Calculated properties

Task: estimate the r2SCAN result for Fe4Ni7Cu (space group P-1).
Answer: atomic volume 11.1 A^3/atom

Q: What does r2SCAN give for LaNi2Ga3 (space group Cmcm)?
A: The atomic volume is 16.6 A^3/atom.

Q: What does r2SCAN give for WMoCr2 (space group P4/mmm)?
A: The atomic volume is 13.6 A^3/atom.

Q: What does r2SCAN+rVV10 give for barium hafnium sulfide (space group R-3)?
A: The atomic volume is 26.4 A^3/atom.